Computed values

Sr₂ScZrO₆ (space group C2/m)
functional: r2SCAN meta-GGA
Curie temp.: 130 K
T_MFA: 168 K
Θ_CW: 168 K
spin-wave bandwidth: 778 meV

Ba3ZnFe2O9 (space group P-3m1)
functional: r2SCAN meta-GGA
Curie temp.: 92 K
T_MFA: 145 K
Θ_CW: 145 K
spin-wave bandwidth: 58 meV

ordered Ba₀.₅Sr₀.₅NiP (space group P-3m1)
functional: r2SCAN meta-GGA
Curie temp.: 11 K
T_MFA: 13 K
Θ_CW: 13 K
spin-wave bandwidth: 65 meV

Sc₆FeAs₂ (space group P-62m)
functional: r2SCAN meta-GGA
Curie temp.: 183 K
T_MFA: 253 K
Θ_CW: 253 K
spin-wave bandwidth: 83 meV